Na2ZnPtO4 (P2/m)
functional: HSE06 hybrid DFT
magnetic moment: 0.00 μB/atom

MgS2O7 (P-1)
functional: r2SCAN meta-GGA
magnetic moment: 0.00 μB/atom